Computed values

With MACE-MPA-0+D3(BJ) (machine-learned potential), we obtain for trigonal Mo<sub>2</sub>SSe<sub>2</sub>Te (P3m1) ([11-20]–[0001] shear strain: +4.5%) a lowest ω<sub>opt</sub>(Γ) (< 0 if imaginary) of 16.44 cm⁻¹.